Computed values

orthorhombic Zr$_{2}$Zn$_{3}$In$_{3}$ (#47), point defect Mo$_{Zr}$, 1 out of 8
functional: r²SCAN
electronic density of states near the Fermi level (within about 0.4 eV): 0.277 states/eV per atom

cubic Laves phase TaCr$_{2}$, point defect Cd$_{Ta}$, 1 out of 8
functional: GAM
electronic density of states near the Fermi level (within about 0.4 eV): 0.879 states/eV per atom

β-cobalt sulfate, point defect P$_{O}$ (3-fold site), 1 out of 32
functional: r2SCAN+rVV10
remark: not the ground state
substitutional energy: 5.02 eV

RbCuC2 (P42/mmc), K substituting for Rb, 1 in 8
functional: r2SCAN+D4
theoretical maximum gap around the Fermi energy: 1.984 eV
theoretical energy gap between occupied and unoccupied states: 1.984 eV

orthorhombic HfWPd$_{2}$Si$_{2}$ (#31)
functional: AM05
electronic density of states near the Fermi level (within about 0.4 eV): 0.491 states/eV per atom

Cs2SnCl2At2 (I4/mmm), Br substituting for Cl, 1 in 10
functional: HSE06
length of lattice vector a: 5.695 Å
length of lattice vector c: 19.67 Å
average distance from the impurity site to the 2 nearest atoms: 2.948 Å
relative change in volume per atom: 0.779 %

orthorhombic Hf$_{3}$AlC (#63), point defect S$_{C}$, 1 out of 6
functional: BEEF-vdW
electronic density of states near the Fermi level (within about 0.4 eV): 0.568 states/eV per atom

monoclinic KMgCuS$_{2}$ (#13), point defect v$_{Cu}^{0}$, 40-atom host supercell, chemical potentials taken from the elemental phases
functional: TM
remark: doubtful: it includes the strain energy of another functional's geometry
E$_{form}$: 1.18 eV

orthorhombic Hg$_{2}$ZnS$_{3}$ (#36), (010) surface, 10.5 Å thin film
functional: PBEsol
ionisation energy: 5.64 eV

trigonal Hf$_{5}$TiC$_{3}$N$_{3}$ (#156), point defect O$_{N}$ (site 2 of 3), 1 out of 9
functional: HSE06
substitutional energy: -1.20 eV

tetragonal Hf$_{2}$Pd$_{3}$Ag (#99), point defect Hf$_{Pd}^{0}$ (next to 1 Ag, 5 Hf and 4 Pd), 24 atoms per supercell
functional: PBEsol
electronic density of states near the Fermi level (within about 0.4 eV): 0.527 states/eV per atom

cubic ScNi$_{4}$Cu (#216), point defect v$_{Cu}^{0}$, 24 atoms per supercell
functional: r²SCAN
average displacement of first-nearest-neighbor atoms away from the defect site: 0.017 Å
largest host-atom relaxation distance: 0.075 Å

Ti2CrZn (P4/mmm), Ta substituting for Ti, 1 in 16
functional: HSE06
electronic density of states near the Fermi level (within about 0.4 eV): 0.613 states/eV per atom

Ta2CrRu (Fm-3m), Mn substituting for Ru, 1 in 8
functional: HSE06
substitutional energy: 2.13 eV

monoclinic Zr$_{2}$Pt$_{2}$Ga (#15), (100) surface, 8.8 Å thin film
functional: r²SCAN
γ$_{surf}$: 1.93 J m⁻²

rhombohedral PbTl$_{2}$OsO$_{6}$ (#148), point defect Zn$_{Tl}$, 1 out of 6
functional: r²SCAN
substitutional energy: -0.68 eV